Computed values

According to PBE, strontium ruthenium tin oxide (Sr3Ru2SnO9) (space group P4/mmm, no. 123) (+1% (110) biaxial strain) has a theoretical band gap of 0.00 eV. According to WC, GeSiC2 (space group P3m1) (+2% biaxial strain in the (0001) plane, other dimensions held) has a theoretical band gap of 1.64 eV. At the WC level, cesium palladium iodide (Cs2PdI6) (space group I4/mmm, no. 139) shows an average volume per atom of 39.1 Å3/atom. According to PBEsol, O13Pb4Sb2Zr2 (space group Imm2, no. 44) (under uniaxial strain of -1.2% in the [100] direction) has a theoretical smallest valence-to-conduction band gap at the same k-point of 2.047 eV.